Calculated properties

crystal & symmetry & functional & result & measured \\
\hline
KHg2 & Imma & r2SCAN & density 7.68 g/cm³; energy above competing phases -15 meV/atom; cohesive energy 0.89 eV/atom; states at Fermi level 0.54 per eV per atom & density 7.95 g/cm³ (α, KHg2 type, orthorhombic) \\
Li$_3$TaTe$_4$ & I-42m, tetragonal & r2SCAN & density 4.57 g/cm³; energy above competing phases 90 meV/atom; cohesive energy 3.47 eV/atom & - \\
WMo$_2$O$_6$ & P4$_2$/mnm, tetragonal & r2SCAN+U & density 7.33 g/cm³; energy above competing phases -13 meV/atom & - \\
MoOsB$_4$ & P-6m2, hexagonal & r2SCAN & density 9.90 g/cm³; energy above competing phases 71 meV/atom; cohesive energy 6.73 eV/atom; states at Fermi level 0.28 per eV per atom & - \\
Cu$_4$CdSn & F-43m, cubic & r2SCAN & density 9.22 g/cm³; energy above competing phases 22 meV/atom; cohesive energy 3.30 eV/atom; states at Fermi level 0.18 per eV per atom & - \\
Ti2Ni2Cd & P4/mbm & r2SCAN & density 7.45 g/cm³; energy above competing phases -10 meV/atom; cohesive energy 4.27 eV/atom; states at Fermi level 0.58 per eV per atom & - \\
Y$_2$O$_2$Te & I4/mmm, tetragonal & r2SCAN & density 5.83 g/cm³; energy above competing phases -105 meV/atom; cohesive energy 6.48 eV/atom & - \\
α-HgI$_2$ & - & r2SCAN+rVV10 & density 6.25 g/cm³; energy above competing phases -67 meV/atom; cohesive energy 1.54 eV/atom & density 6.27 g/cm³ (given as specific gravity), cohesive energy 1.31 eV per atom (heats of formation) \\